Crystal, Space group, Method, Remark, Net magnetic moment [μB per atom]
W3Mn, No. 225, hybrid DFT (HSE06), -, 0.54
NiPt2Rh, No. 123, DFT (LDA), -, 0.31
TiAg2, No. 63, DFT (LDA), not the ground state, 0.14
Co5As, No. 65, PBEsol+SOC, -, 0.98